Simulation summary

Crystal	Symmetry	Method	Formation energy [eV/atom]
YRuRhAs2	I-4m2	PET-MAD-S 1.6 (machine-learned potential)	-0.9